At the DFT (PBEsol) level, SnFe<sub>4</sub>Ti<sub>2</sub>Si [P4/mmm, tetragonal] (compare: mixture) shows a band gap in PBEsol of 0.09 eV.
According to DFT (PBEsol), SrB12O19 [Pmn21] (compare: mixture) has a band gap in PBEsol of 7.07 eV.
At the DFT (PBEsol) level, Ra3Sn2Te6 [R-3c] (compare: mixture) shows a band gap in PBEsol of 0.77 eV.
According to DFT (PBEsol), TaS (tantalum monosulfide) [P-6m2, hexagonal] (compare: mixture) has a band gap in PBEsol of 0.00 eV.
According to DFT (PBEsol), InMn<sub>2</sub>N [P6<sub>3</sub>/mmc, hexagonal] (compare: mixture) has a band gap in PBEsol of 0.00 eV.